{"formula": "Co2TmGe2(1 0 0) surface", "sg": "I4/mmm", "case": "3.9 Å film", "xc": "PBEsol", "E_vac − EF [eV]": 4.22}
{"formula": "MnCo3Ga4", "sg": "P4/mmm", "case": "(110) surface, 3.9 Å film", "xc": "r²SCAN", "E_vac − EF [eV]": 4.54}
{"formula": "marcasite-type Bi2Pt(1 1 0) surface", "case": "8.6 Å film", "xc": "r2SCAN+SOC", "E_vac − EF [eV]": 4.18}
{"formula": "Y6Mg2C(0 0 1) surface", "sg": "C2/m", "case": "22.7 Å film", "xc": "v2-sregTM", "E_vac − EF [eV]": 3.78}